Simulation summary

[r2SCAN] Cu3Pd7 (C2/m), point defect V_{Cu}⁰ (next to 2 Cu and 10 Pd), 30-atom cell: density of electronic states g(E) within roughly 0.4 eV on either side of the Fermi level = 1.005 states/eV per atom
[rev-vdW-DF2] rocksalt NSc, point defect N_{i}⁰, 32-atom cell, Sc-rich (remark: doubtful: it includes the strain energy of another functional's geometry): defect formation energy = 8.06 eV
[LDA] γ-AlTi (P4/mmm), point defect Rh_{Ti}, 12.5% Rh: density of electronic states g(E) within roughly 0.4 eV on either side of the Fermi level = 0.923 states/eV per atom
[LDA] AlB2Ir5Mg2 (P4/mbm), point defect Pt_{Ir} (4-fold site), 1 in 20 (remark: doubtful: it includes the strain energy of another functional's geometry): substitution energy = -0.01 eV
[N12] AmCO5Rb (P63/mmc), point defect V_{C}⁰, 48-atom cell (remark: doubtful): density of electronic states g(E) within roughly 0.4 eV on either side of the Fermi level = 0.318 states/eV per atom, DOS spin polarization near E_F = 98.49 %
[HSE12s] Mg2Sc2Ir4B (I4/mmm), (101) surface, 18.7 Å film: work function φ = 4.10 eV
[HSE06] ZrAuGa (Pnma), Si substituting for Ga, 1 in 8 (remark: doubtful: it includes the strain energy of another functional's geometry): substitution energy = -0.16 eV
[EAM (force field)] Co2MoTi3 (P4/mmm): bulk modulus K = 138 GPa
[PBEsol] ordered Ba2CN2BrI0.5Cl0.5 (P1) (remark: doubtful: it relaxed to a cell whose proportions differ from the given one's by over 8%): V/N = 26.3 Å³/atom
[rVV10] CoMnO4 (C2/m), ultrathin sheet, 3 layers (remark: doubtful): work function φ = 7.79 eV
[PBEsol] TaVMn2Ir2Al2 (P-4m2), neutral V-on-Mn antisite, 32-atom cell, from the pure elements: defect formation energy = 0.73 eV
[r2SCAN+D3(BJ)-ATM+SOC] AuBa2P (Fm-3m): V/N = 30.0 Å³/atom
[r2SCAN] Ga3In2P3S3 (Pm), point defect V_{Ga}⁰ (next to 4 P), 33-atom cell: mean radial displacement of the defect's first coordination shell (positive outward) = -0.210 Å, largest atomic shift in the host crystal = 0.322 Å
[r2SCAN] Rh6SnSb (Fm-3m), neutral Sn vacancy, 32-atom cell: density of electronic states g(E) within roughly 0.4 eV on either side of the Fermi level = 0.984 states/eV per atom
[rMS-RPBEl] Ca3InNi8 (R3m), point defect V_{Ni}⁰ (site 3 of 4), 36-atom cell, from the pure elements (remark: doubtful: it includes the strain energy of another functional's geometry): defect formation energy = 1.30 eV
[rev-vdW-DF2] SrRuPF (P4/nmm): density of electronic states g(E) within roughly 0.2 eV on either side of the Fermi level = 0.290 states/eV per atom
[LDA+U] CuO6PtSr3 (C2/c), point defect In_{Pt}, 1 in 4 (remark: not the ground state): total magnetic moment per cell = 3.025 μB, highest spin moment of any atom = 0.562 μB
[PBEsol] HfO4V (P21/c): bulk modulus K = 218 GPa
[HSE06] CaMgPd (Pnma): density of electronic states g(E) within roughly 0.4 eV on either side of the Fermi level = 0.345 states/eV per atom
[PBEsol] CrMo2Pd4Pt4W (Pmm2): V/N = 14.5 Å³/atom
[LDA] Pb4STe3 (P4/mmm) (remark: doubtful: the gap is so narrow that the bands may be crossed or inverted): calculated energy band gap = 0.13 eV
[PBEsol] Cu2Sn3 (P63/mmc), (0001) slab, 18.8 Å film: work function φ = 4.27 eV
[r2SCAN] BeOsSi (I4mm), In substituting for Si, 1 in 9: calculated widest DOS gap near the Fermi level E_F = 0.537 eV, calculated energy gap between occupied and unoccupied states = 0.000 eV
[r2SCAN] ordered Ga0.75Al0.25P0.75As0.25 (Pmm2): calculated widest DOS gap near the Fermi level E_F = 1.719 eV, calculated energy gap between occupied and unoccupied states = 1.719 eV